Computed values

Crystal	System	Method	Remark	Potential energy change ΔE_pot from the resting slab and far-off projectile [eV]
single layer of MoS2	one impact of a neutral 5 eV O atom, incident along the normal, aimed at a point 0.1 Å from the highest Mo atom, on a line that passes 1.77 Å from S at the top and 1.80 Å from S at the top, slab at 0 K, at the moment of the greatest force on the projectile	r²SCAN	not checked against measurements; one trajectory, not a mean	1.83
α-quartz SiO2(0001), 9.7 geminal silanols/nm², after OH → F exchange of 9.7 per nm²	one impact of a neutral 50 eV Ar atom, 0° incidence (along the normal), aimed 0.1 Å from the top Si atom, passing an F 1.3 Å above the top at 0.91 Å and an Si at the top at 0.10 Å, slab temperature 0 K, at the time the force on the projectile peaks	RPBE on r2SCAN geometries	not checked against measurements; one trajectory, not a mean	15.53
initially bare Si(100), with buckled dimers (p(2×2)), after adding 10.2 Cl per nm²	one impact of a neutral 25 eV Kr atom, incident along the normal, aimed at a point 0.1 Å from the highest Si atom, on a line that passes 1.85 Å from Cl 1.0 Å above the top and 0.10 Å from Si at the top, slab at 0 K, at the moment of the greatest force on the projectile	PBEsol on r2SCAN geometries	not checked against measurements; one trajectory, not a mean	11.13
bare a-Al2O3	one impact of a neutral 15 eV Ar atom, incidence along the surface normal, lateral distance 0.79 Å to the O atom 0.6 Å below the top and 0.88 Å to the Al atom 1.2 Å below the top, slab temperature 0 K, at peak projectile force	RPBE on r2SCAN geometries	not checked against measurements; one trajectory, not a mean; a learned potential made the glass	9.81
(2×1)-reconstructed Si0.5Ge0.5(100) surface with every dimer atom capped by a single Cl	one impact of a neutral 50 eV Ar atom, incident at 75° from the normal, on a line that passes 1.85 Å from Cl 1.9 Å above the top and 1.08 Å from Cl 2.0 Å above the top, slab at 0 K, at the moment of the greatest force on the projectile	PBEsol on r2SCAN geometries	not checked against measurements; one trajectory, not a mean	6.34
O/Mo(110) (2×1), θ = 0.5 ML, threefold-hollow adsorption	one impact of a neutral 15 eV Ar atom, incident along the surface normal, impact point 0.1 Å from the centre of the widest gap among the topmost atoms, path 1.57 Å from Mo at 0.1 Å below the top and 1.60 Å from Mo at 0.1 Å below the top, substrate at 0 K, snapshot at maximum force on the projectile	r²SCAN	not checked against measurements; one trajectory, not a mean	10.41
rearranged form of bare β-Si3N4(0001)	one impact of a neutral 15 eV Ar atom, incident along the normal, aimed at a point 0.1 Å from the highest Si atom, on a line that passes 0.10 Å from Si 0.6 Å below the top and 1.66 Å from N at the top, slab at 0 K, at the moment of the greatest force on the projectile	RPBE on r2SCAN geometries	not checked against measurements; one trajectory, not a mean	9.84
bare monoclinic HfO2(-111)	one impact of a neutral 50 eV Xe atom, incident along the normal, aimed at a point 0.1 Å from the highest Hf atom, on a line that passes 1.69 Å from O at the top and 0.10 Å from Hf 0.9 Å below the top, slab at 0 K, at the moment of the greatest force on the projectile	r²SCAN	not checked against measurements; one trajectory, not a mean	31.43
single layer of WSe2	one impact of a neutral 5 eV O atom, 0 K slab, normal-incidence trajectory whose line lies 0.51 Å from Se at the top and 1.48 Å from W 1.7 Å under the top, taken at the projectile's force maximum	RPBE on r2SCAN geometries	not checked against measurements; one trajectory, not a mean	4.12
bare TiN(100) slab	one impact of a neutral 50 eV Ar atom, incident at 30° from the normal, on a line that passes 0.06 Å from N at the top and 1.98 Å from Ti 0.2 Å below the top, slab at 0 K, at the moment of the greatest force on the projectile	RPBE on r2SCAN geometries	not checked against measurements; one trajectory, not a mean	19.01
bare Ru(0001)	one impact of a neutral 50 eV Ar atom, incident along the normal, aimed at a point 0.1 Å from the highest Ru atom, on a line that passes 0.10 Å from Ru at the top and 1.48 Å from Ru 2.0 Å below the top, slab at 0 K, at the moment of the greatest force on the projectile	r2SCAN+rVV10 on r2SCAN geometries	not checked against measurements; one trajectory, not a mean	36.65